DFT results

compound & system & theory & remark & ¹⁷O NMR quadrupolar coupling parameter C_Q [MHz] \\
\hline
amorphous form of InGaZnO$_4$ & O atom (bonded to 2 In and 1 Ga; 3.29 Å from the defect) at an O vacancy holding two H (charge +2; as one H on metal and a hydroxyl; the missing O was bonded to 2 In, 1 Ga and 1 Zn; nearest metals In at 2.0 Å, Zn at 2.1 Å, Ga at 2.3 Å, In at 2.8 Å and Zn at 3.2 Å) & LAK on r²SCAN geometries & such values missed their lab check; a learned potential made the glass & 5.84 \\